Formula; Space group; Method; Result
V4O3F9; C2, #5; r2SCAN+U; "electron density of states mass 9.9 m_e; effective density of conduction states at 300 K 7.8e+20 per cm³; distance to the next conduction band of its spin 0.45 eV; hole mass 34 m_e; hole density of states mass 15 m_e; effective density of valence states at 300 K 1.5e+21 per cm³"
PbCrF4; I4/mcm, #140; r2SCAN+U; "electron density of states mass 0.40 m_e; effective density of conduction states at 300 K 6.2e+18 per cm³; distance to the next conduction band of its spin 1.98 eV; distance to the conduction bottom of the other spin 0.30 eV; hole mass 19 m_e; hole density of states mass 15 m_e"
Y4Te3Se2S2; C2/m, #12; r2SCAN+rVV10; "electron density of states mass 0.99 m_e; effective density of conduction states at 300 K 2.5e+19 per cm³; distance to the next conduction band 0.72 eV; hole mass 1.1 m_e; hole density of states mass 2.7 m_e; effective density of valence states at 300 K 1.1e+20 per cm³"
alumina; C2/c, #15; r2SCAN meta-GGA; "electron density of states mass 0.40 m_e; effective density of conduction states at 300 K 6.4e+18 per cm³; distance to the next conduction band 1.26 eV; hole mass 9.3 m_e; hole density of states mass 6.0 m_e; effective density of valence states at 300 K 3.7e+20 per cm³"
CH10AlFN2O6P2; Cmcm; r2SCAN+rVV10; "electron density of states mass 0.57 m_e; effective density of conduction states at 300 K 1.1e+19 per cm³; distance to the next conduction band 1.74 eV; hole mass 11 m_e; hole density of states mass 13 m_e; effective density of valence states at 300 K 1.2e+21 per cm³"
Rb3NbPoSe3; R3m, #160; r2SCAN+rVV10; "electron density of states mass 2.3 m_e; effective density of conduction states at 300 K 8.5e+19 per cm³; distance to the next conduction band 0.00 eV; hole mass 2.5 m_e; hole density of states mass 4.9 m_e; effective density of valence states at 300 K 2.7e+20 per cm³"
Ba2CrTaS6; R-3m, #166; r2SCAN meta-GGA; "electron density of states mass 1.8 m_e; effective density of conduction states at 300 K 6.1e+19 per cm³; distance to the next conduction band of its spin 0.13 eV; hole mass 0.70 m_e; hole density of states mass 0.71 m_e; effective density of valence states at 300 K 1.5e+19 per cm³"
Y4MgS7; Cm, #8; r2SCAN meta-GGA; "electron density of states mass 0.81 m_e; effective density of conduction states at 300 K 1.8e+19 per cm³; distance to the next conduction band 0.53 eV; hole mass 0.77 m_e; hole density of states mass 1.0 m_e; effective density of valence states at 300 K 2.6e+19 per cm³"
InCrUO6; P-31c; r2SCAN+U; "electron density of states mass 26 m_e; effective density of conduction states at 300 K 3.3e+21 per cm³; distance to the next conduction band of its spin 0.00 eV; distance to the conduction bottom of the other spin 0.05 eV; hole mass 5.1 m_e; hole density of states mass 7.0 m_e"
Rb5AuO2Se; P4/mmm, #123; r2SCAN+rVV10; "electron density of states mass 1.6 m_e; effective density of conduction states at 300 K 5.1e+19 per cm³; distance to the next conduction band 2.06 eV; hole mass 2.8 m_e; hole density of states mass 7.0 m_e; effective density of valence states at 300 K 4.6e+20 per cm³"
La3AgGeS7; P63, #173; r2SCAN meta-GGA; "electron density of states mass 1.9 m_e; effective density of conduction states at 300 K 6.7e+19 per cm³; distance to the next conduction band 0.27 eV; hole mass 1.7 m_e; hole density of states mass 2.6 m_e; effective density of valence states at 300 K 1e+20 per cm³"
BaCuZn2F8; P-1, #2; r2SCAN meta-GGA; "electron density of states mass 13 m_e; effective density of conduction states at 300 K 1.2e+21 per cm³; distance to the next conduction band of its spin 2.07 eV; distance to the conduction bottom of the other spin 2.09 eV; hole mass 6.6 m_e; hole density of states mass 12 m_e"
NdTeF; P4/nmm, #129; r2SCAN meta-GGA; "electron density of states mass 0.45 m_e; effective density of conduction states at 300 K 7.6e+18 per cm³; distance to the next conduction band 1.04 eV; hole mass 0.46 m_e; hole density of states mass 1.3 m_e; effective density of valence states at 300 K 3.8e+19 per cm³"
Cs3Cd2MnF9; P-3m1, #164; r2SCAN+U; "electron density of states mass 0.47 m_e; effective density of conduction states at 300 K 8.2e+18 per cm³; distance to the next conduction band of its spin 1.55 eV; hole mass 2.9 m_e; hole density of states mass 4.3 m_e; effective density of valence states at 300 K 2.2e+20 per cm³"
HgBeTe2; Cm, #8; r2SCAN+rVV10; "electron density of states mass 0.29 m_e; effective density of conduction states at 300 K 3.8e+18 per cm³; distance to the next conduction band 0.08 eV; hole mass 0.32 m_e; hole density of states mass 0.60 m_e; effective density of valence states at 300 K 1.2e+19 per cm³"
NaMnZr2F11; C2/m, #12; r2SCAN+U; "electron density of states mass 16 m_e; effective density of conduction states at 300 K 1.5e+21 per cm³; distance to the next conduction band of its spin 0.00 eV; hole density of states mass 28 m_e; effective density of valence states at 300 K 3.6e+21 per cm³; distance to the next valence band of its spin 0.02 eV"
Ba2CrPaS6; P21/c, #14; r2SCAN meta-GGA; "electron density of states mass 9.1 m_e; effective density of conduction states at 300 K 6.9e+20 per cm³; distance to the next conduction band of its spin 0.00 eV; hole mass 1.9 m_e; hole density of states mass 4.8 m_e; effective density of valence states at 300 K 2.7e+20 per cm³"
Ba2RhRuO6; C2/m, #12; r2SCAN meta-GGA; "electron density of states mass 6.5 m_e; effective density of conduction states at 300 K 4.2e+20 per cm³; distance to the next conduction band of its spin 0.04 eV; distance to the conduction bottom of the other spin 0.37 eV; hole mass 1.6 m_e; hole density of states mass 1.4 m_e"
C10H10ClNO3; P-1, #2; r2SCAN+rVV10; "electron density of states mass 7.3 m_e; effective density of conduction states at 300 K 4.9e+20 per cm³; distance to the next conduction band 0.00 eV; hole mass 9.2 m_e; hole density of states mass 9.0 m_e; effective density of valence states at 300 K 6.7e+20 per cm³"
C17H9F4N; P-1, #2; r2SCAN+rVV10; "electron density of states mass 10 m_e; effective density of conduction states at 300 K 8.4e+20 per cm³; distance to the next conduction band 0.00 eV; hole mass 4.8 m_e; hole density of states mass 6.3 m_e; effective density of valence states at 300 K 3.9e+20 per cm³"
C4H18Cl4CoN8O4; P21/c, #14; r2SCAN+rVV10; "electron density of states mass 21 m_e; effective density of conduction states at 300 K 2.5e+21 per cm³; distance to the next conduction band of its spin 0.00 eV; hole density of states mass 20 m_e; effective density of valence states at 300 K 2.3e+21 per cm³; distance to the next valence band of its spin 0.00 eV"
Rb3LaSm2S6; C2/m, #12; r2SCAN+rVV10; "electron density of states mass 1.4 m_e; effective density of conduction states at 300 K 4e+19 per cm³; distance to the next conduction band 0.34 eV; hole mass 1.1 m_e; hole density of states mass 2.0 m_e; effective density of valence states at 300 K 7.3e+19 per cm³"
FrAlSe2; C2/c, #15; r2SCAN+rVV10; "electron density of states mass 0.25 m_e; effective density of conduction states at 300 K 3.1e+18 per cm³; distance to the next conduction band 0.83 eV; hole mass 1.8 m_e; hole density of states mass 3.4 m_e; effective density of valence states at 300 K 1.6e+20 per cm³"
Rb2NaNpF6; P-1, #2; r2SCAN meta-GGA; "electron density of states mass 0.33 m_e; effective density of conduction states at 300 K 4.7e+18 per cm³; distance to the next conduction band of its spin 0.24 eV; distance to the conduction bottom of the other spin 0.14 eV; hole density of states mass 30 m_e; effective density of valence states at 300 K 4.2e+21 per cm³"
MgTi2O4; P21, #4; r2SCAN+U; "electron density of states mass 5.5 m_e; effective density of conduction states at 300 K 3.2e+20 per cm³; distance to the next conduction band of its spin 0.00 eV; hole mass 13 m_e; hole density of states mass 14 m_e; effective density of valence states at 300 K 1.3e+21 per cm³"
Pd2V2O7; C2/c, #15; r2SCAN meta-GGA; "electron density of states mass 2.2 m_e; effective density of conduction states at 300 K 8.1e+19 per cm³; distance to the next conduction band 0.15 eV; hole mass 3.7 m_e; hole density of states mass 6.0 m_e; effective density of valence states at 300 K 3.7e+20 per cm³"
Cs6SI2Cl2; C2/m, #12; r2SCAN+rVV10; "electron density of states mass 0.52 m_e; effective density of conduction states at 300 K 9.4e+18 per cm³; distance to the next conduction band 1.47 eV; hole density of states mass 32 m_e; effective density of valence states at 300 K 4.6e+21 per cm³; distance to the next valence band 0.00 eV"
Lu3Y13O24; C2; r2SCAN meta-GGA; "electron density of states mass 0.54 m_e; effective density of conduction states at 300 K 1e+19 per cm³; distance to the next conduction band 0.51 eV; hole mass 4.8 m_e; hole density of states mass 6.4 m_e; effective density of valence states at 300 K 4.1e+20 per cm³"
Ba3InRuIrO9; P63mc; r2SCAN meta-GGA; "electron density of states mass 13 m_e; effective density of conduction states at 300 K 1.2e+21 per cm³; distance to the next conduction band of its spin 0.00 eV; hole mass 8.0 m_e; hole density of states mass 10 m_e; effective density of valence states at 300 K 8.4e+20 per cm³"
potassium pentazolate; Pnma, #62; r2SCAN meta-GGA; "electron density of states mass 16 m_e; effective density of conduction states at 300 K 1.5e+21 per cm³; distance to the next conduction band 0.00 eV; hole mass 6.1 m_e; hole density of states mass 7.9 m_e; effective density of valence states at 300 K 5.6e+20 per cm³"
Na2YbWO4(PO4); Ibca, #73; r2SCAN meta-GGA; "electron density of states mass 27 m_e; effective density of conduction states at 300 K 3.5e+21 per cm³; distance to the next conduction band of its spin 0.00 eV; distance to the conduction bottom of the other spin 3.89 eV; hole mass 37 m_e; hole density of states mass 14 m_e"
Tl3B3Se10; P-1, #2; r2SCAN meta-GGA; "electron density of states mass 1.7 m_e; effective density of conduction states at 300 K 5.6e+19 per cm³; distance to the next conduction band 0.00 eV; hole mass 1.9 m_e; hole density of states mass 3.1 m_e; effective density of valence states at 300 K 1.4e+20 per cm³"